chalcopyrite AgInS2 (I-42d), -4.5% biaxial strain in the (001) plane, other dimensions held by LDA → strain energy per atom 48.23 meV/atom, ⟨σ_∥⟩ (tension positive) -8.126 GPa